| formula | space group | system | functional | result | experiment |
|---|---|---|---|---|---|
| Mn4Fe2PtNi3 | P4mm | - | MACE-MPA-0 (machine-learned potential) | elastic constant C44 125.6 GPa; Poisson's ratio (Hill average) 0.316 | - |
| LiZn$_{5}$Ga$_{4}$ | R-3m, No. 166 | - | r²SCAN | density 6.378 g/cm³; mean distance to the nearest neighbour 2.699 Å; lattice constant a 2.962 Å; lattice constant c 62.96 Å; mean distance from the Li site to its 12 nearest neighbours 2.857 Å | - |
| BiSeI | P2$_{1}$/m, No. 11 | (100) biaxial strain, ε$_{∥}$ = +1%, ε$_{⊥}$ = 0 | HSE06+D3(BJ) | calculated band gap 1.9 eV | unstrained BiSeI (SbSI type, Pnma): band gap = 1.32 eV |
| PtAgCuAl | Pmmm, No. 47 | shear strain of +0.75% between the [010] and [100] directions | GGA-PBEsol | density of states within about 0.2 eV of the Fermi level 0.383 states/eV per atom; mean Fermi velocity 6.837 10⁵ m/s; energy relative to the unstrained cell 0.249 meV/atom; shear stress 0.734 GPa | - |
| Fe$_{4}$MnPd$_{3}$ | P4/mmm, No. 123 | - | GGA-PBEsol | density of states within about 0.2 eV of the Fermi level 0.745 states/eV per atom; spin polarisation near the Fermi level -4.88 %; largest spin moment on one atom 2.966 μB | - |
| ordered Sn$_{0.4}$Ge$_{0.6}$S$_{0.2}$Se$_{0.8}$ | R3m, No. 160 | +2.4% (10-10) biaxial strain | r²SCAN | calculated smallest direct gap 0.500 eV | - |
| ordered Rb$_{0.5}$K$_{0.5}$CuC$_{2}$ | P-4m2, No. 115 | under 6 GPa pressure | GGA-PBEsol | calculated smallest direct gap 1.283 eV | - |
| Ge | P43212 | - | SevenNet-0 (machine-learned potential) | bulk modulus 40 GPa | bulk modulus = 76 GPa (Ge-III, st12, pressure derivative fixed at 5, compression) |